Simulation summary

NaAuGeTe₃ [P2₁/m]
functional: r2SCAN+rVV10
enthalpy of formation: -0.31 eV atom⁻¹